{"formula": "GeSi2N4", "sg": "Pm", "xc": "DFT-r2SCAN", "effective mass of electrons [m_0]": 0.40}
{"formula": "SnSi2", "sg": "Imm2", "xc": "PBE0@PBE", "computed Eg [eV]": 1.41}
{"formula": "W2Se3Te", "sg": "P3m1", "xc": "DFT-PBE", "computed Eg^dir [eV]": 1.130}
{"formula": "CSi7", "sg": "Pm", "xc": "DFT-r2SCAN", "avg. NN distance at the C site (4 neighbors) [Å]": 2.021}
{"formula": "Nb2AlC MAX phase", "sg": "P6_3/mmc", "xc": "r²SCAN+rVV10", "DOS within ~0.2 eV of EF [states/eV per atom]": 0.378}
{"formula": "Sn2Si3Ge5", "sg": "I-4m2", "xc": "rSCAN", "V/N [A^3/atom]": 24.1}
{"formula": "Ga3AlO6", "sg": "Cm", "case": "+1% biaxial strain in the (001) plane", "xc": "DFT-PBE", "remark": "doubtful", "directional harmonic mean hole mass ⟨1/mh*⟩⁻¹ [m_0]": 3.735}
{"formula": "Pb3Pt2S4Se", "sg": "Cm", "xc": "DFT-PBE", "crystal density [g/cc]": 8.793, "mean nearest-neighbor separation [Å]": 2.676, "a-axis length [Å]": 6.394, "b-axis lattice constant [Å]": 3.697, "c lattice constant [Å]": 19.61, "β (conventional cell) [degrees]": 96.51}